Calculated properties

Crystal & Functional & Remark & Result \\
\hline
F-43m SiGe(110) on Fd-3m Bi2Sn2O7(110) & r2SCAN+rVV10 & - & work of interfacial separation 1.43 J/m^2; smallest cross-interface atomic separation 1.64 Å; interface dipole 0.545 eV \\
film of TmAu(110) (Pm-3m) on AlSb(110) (F-43m) & r2SCAN+rVV10 & this method failed a lab check: work of separation & work of interfacial separation 1.69 J/m^2 \\